Simulation summary

[r2SCAN+rVV10] BaSiN2(010) (Cmce) with a Cu(110) (Fm-3m) overlayer (remark: this method failed a lab check: work of separation): work of separation = 0.690 J/m2
[r2SCAN+rVV10] Si2N2O(110) (Cmc2_1) with a Pt(111) (Fm-3m) overlayer, lattice match 4 (remark: this method failed a lab check: work of separation): work of separation = 2.01 J/m2
[r²SCAN] Lu3Si5–SiGe(001) interface: interface energy per unit area = 0.827 J/m2
[r2SCAN+rVV10] Pmmn Cu3Sn(001) on Im-3m W(110), fit 3: work of separation = 3.47 J/m2, shortest interatomic distance across the interface = 2.63 angstrom, contact potential difference V_CPD = -0.314 eV
[r2SCAN+rVV10] AlPO4(0001) (P3_121) with a Cu(111) (Fm-3m) overlayer: shortest interatomic distance across the interface = 2.03 angstrom, interfacial dipole = -1.24 eV
[r2SCAN+rVV10] film of W(110) on NaCl(001) (rock salt type): separation between the metal and substrate slabs = 2.98 angstrom
[r2SCAN+rVV10] SrFI on MoTe2: interfacial binding energy (E_b) = 11.8 meV Å⁻², separation between the two sheets = 3.92 angstrom, interfacial dipole = -0.0937 eV
[r²SCAN] Ta solute in Al at 700 K: solute relaxation volume = 1.89 Å3
[r2SCAN+rVV10] Fe3Si(100) (Fm-3m) with a HoS(100) (Fm-3m) overlayer: work of separation = 1.86 J/m2, shortest interatomic distance across the interface = 2.57 angstrom, contact potential difference V_CPD = -1.60 eV
[r2SCAN with HSE06 band edges] Lu3Si5–GaAs(001) interface (remark: this method failed a lab check: a barrier's change between two contacts on one III–V crystal; this method failed a lab check: a barrier's change between two nitrides or other such compounds on Si or Ge): Φ_Bn = 0.539 eV, Φ_Bp = 0.687 eV
[r2SCAN+rVV10 with HSE06 band edges] bilayer with PtTe2 on top of GaSe: conduction band discontinuity ΔE_c (positive if higher in the top layer) = -0.548 eV
[r2SCAN+rVV10 with HSE06 band edges] monolayer phosphorene on Ru(0001) (remark: the sheet didn't stay whole; this method failed a lab check: a barrier's change between two contacts, against spectra): Φ_Bn = 0.574 eV, Φ_Bp = 0.943 eV
[r2SCAN+rVV10] MoP2(010) (Cmc2_1) with a ScTe(10-13) (P6_3/mmc) overlayer: work of separation = 1.88 J/m2, shortest interatomic distance across the interface = 2.45 angstrom, contact potential difference V_CPD = -1.60 eV
[r2SCAN+rVV10] Sb2Te3(0001) (R-3m) with a TlBiS2(01-12) (R-3m) overlayer, lattice match 2: work of separation = 0.339 J/m2, shortest interatomic distance across the interface = 3.54 angstrom, interfacial dipole = 0.161 eV
[r2SCAN+rVV10] Pb2O3(100) (P2_1/c) with a CoAl(110) (Pm-3m) overlayer: shortest interatomic distance across the interface = 1.82 angstrom, interfacial dipole = 0.152 eV
[r2SCAN+rVV10] SiB3(010) (Imma) with an YF3(010) (Pnma) overlayer: work of separation = 0.503 J/m2, shortest interatomic distance across the interface = 1.91 angstrom, interfacial dipole = -0.813 eV
[r2SCAN+rVV10 with HSE06 band edges] film of V2C(110) (Pbcn) on ZnAl2S4(110) (Fd-3m) (remark: this method failed a lab check: a barrier's change between two metals on one substrate): Φ_Bn = 0.906 eV, Φ_Bp = 2.51 eV
[r2SCAN+rVV10] SnS2(0001) (P-3m1) with an InN(0001)A (P6_3mc) overlayer: work of separation = 1.22 J/m2, shortest interatomic distance across the interface = 1.60 angstrom
[r2SCAN+rVV10 with HSE06 band edges] film of Pt(111) (Fm-3m) on SiO2(101) (P4_12_12) (remark: this method failed a lab check: a barrier's change between two metals on one substrate): Φ_Bn = 3.85 eV, Φ_Bp = 3.70 eV [expt.: Pt on SiO2 (amorphous): Schottky barrier for electrons = 4.3 eV (film, internal photoemission)]
[r2SCAN+rVV10] Fm-3m Al(110) on F-43m AlAs(110): shortest interatomic distance across the interface = 2.49 angstrom, interfacial dipole = -0.400 eV
[r2SCAN+rVV10] film of Pt(111) on Y2SiO5(001) (X2 oxyorthosilicate type) (remark: this method failed a lab check: a work of adhesion's change between two substrates): work of separation = 1.13 J/m2, work of adhesion (capped at twice the metal surface energy) = 1.13 J/m2, Young contact angle θ_Y = 118 deg
[r2SCAN+rVV10] C2/m AlWO4(20-1) on Fd-3m Ge(110): work of separation = 1.12 J/m2, shortest interatomic distance across the interface = 1.95 angstrom, interfacial dipole = 1.14 eV
[r2SCAN+rVV10] Ba5Nb4O15(0001) (P-3m1) with a Ta2C(01-11) (P-3m1) overlayer (remark: this method failed a lab check: work of separation): work of separation = 0.758 J/m2
[r2SCAN+rVV10] CuAl2(110) (I4/mcm) with a W(110) (Im-3m) overlayer: work of separation = 4.31 J/m2, shortest interatomic distance across the interface = 2.61 angstrom, contact potential difference V_CPD = 0.320 eV